We ran r2SCAN+rVV10 on W3TeSe8 (No. 166) and found that its density of states within about 0.4 eV of the Fermi level is 0.651 states/eV per atom and its highest zone-centre vibration of the computed cell is 237.8 cm⁻¹. We ran AM05 on CdRuSr2O6 (No. 12) and found that its density of states within about 0.4 eV of the Fermi level is 0.413 states/eV per atom, its spin polarisation near the Fermi level is 68.82 % and its largest spin moment on one atom is 1.248 μB.